Calculated properties

1. germanium, substitutional Pt (PtGe), at the measured lattice, charge +1, spin 1/2, about C3v symmetry, nucleus: Ge with 4 Ge at 2.45 Å, 6.14 Å from the atom with the most spin, mean of 3 alike: HSE06 (remark: sensitive to the k-mesh; rough, as it's sensitive to the k-mesh; the isotropic part lacks core polarization) ⁷³Ge A-tensor principal component with the smallest absolute value -14.0 MHz, ⁷³Ge principal hyperfine coupling constant of intermediate magnitude -14.3 MHz, ⁷³Ge A-tensor eigenvalue of largest magnitude -18.2 MHz
2. zinc-blende Si0.5Ge0.5, Zn interstitial (Zn_i), an ordered alloy, charge +1, spin 1/2, about Td symmetry, nucleus: Ge with 4 Si at 2.40 to 2.41 Å, 4.9 Å from the atom with the most spin, mean of 4 alike: HSE06 (remark: the isotropic part lacks core polarization) ⁷³Ge A-tensor principal component with the smallest absolute value -27.2 MHz, ⁷³Ge principal hyperfine coupling constant of intermediate magnitude -27.2 MHz, ⁷³Ge A-tensor eigenvalue of largest magnitude -33.3 MHz